Simulation summary

crystal	case	method	remark	calculated mean energy of the majority-spin Ce f level in the gap (above the valence band edge) [eV]	calculated bottom of the majority-spin Ce f level in the gap (above the valence band edge) [eV]	calculated top of the majority-spin Ce f level in the gap (above the valence band edge) [eV]	filling of the majority-spin Ce f level in the gap [%]	share on Ce of the majority-spin Ce f level in the gap [%]
Ce-doped Zn2SnO4 (P4122), 6.25% Ce_Zn, 1.5×10²¹ cm⁻³	neutral dopants periodically arranged on sites of symmetry 2 with 4-fold oxygen coordination, undoped lattice constants from r2SCAN, SOC omitted	HSE06 on r2SCAN geometries	not checked against measurements	2.23	2.23	2.24	100	98